Crystal & Case & Functional & Remark & Zr(film)–Pt(electrode) contacts per unit interface area [per nm²] & Minimum d(Zr–Pt) across the interface (film Zr, electrode Pt) [Å] & Average Zr(film)–Pt(electrode) contact distance [Å] \\
\hline
ferroelectric orthorhombic (Pca2_1) Hf$_{0.5}$Zr$_{0.5}$O$_2$(111) sandwiched between short-circuited Pt(111) electrodes & 6 cation planes thick, ordered alloy, fcc Pt strained to fit the film, abrupt single-domain model, polarization counted from cubic fluorite, with 1/2 N added for each outermost cation at its top interface, polarized away from the top interface, at the interface that the polarization points toward & r2SCAN+rVV10 & not checked against measurements; an electrode reconstructed & 15.5 & 2.86 & 3.34 \\